DFT results

SiH3(NMe2) adsorbed on hydroxylated monoclinic ZrO2(-111), with 4.5 bridging OH per nm², non-dissociative adsorption, θ = 0.75 nm⁻² by r2SCAN+rVV10 (remark: a bond of the surface opens) → shortest bond length between an N atom of the adsorbate and an Zr atom of the surface 2.49 Å, shortest bond length between an H atom of the adsorbate and an Zr atom of the surface 2.02 Å, shortest bond length between an Si atom of the adsorbate and an O atom of the surface 1.79 Å, largest Δd(Si-H) on adsorption 0.209 Å, largest Δd(Si-N) on adsorption 0.152 Å, largest Δd(C-N) on adsorption 0.022 Å